Computed values

At the HSE06 level, orthorhombic Ta4CuNi2 in #65 shows a theoretical band gap E_g of 0.00 eV.

According to r2SCAN, ScAgGa in Imm2 has a theoretical band gap E_g of 0.00 eV.